DFT results

| compound | system | theory | remark | low-field Hall coefficient R_0 at T = 295 K [×10⁻¹⁰ m³/C] |
|---|---|---|---|---|
| CsCl-type LuMg | structure optimized with r2SCAN | PBEsol + Boltzmann transport with a constant relaxation time | the same calculation in r2SCAN missed its lab check on Hall coefficients for a constant mean free path; the mean Hall coefficient's sign depends on the scattering that is assumed | -0.880 |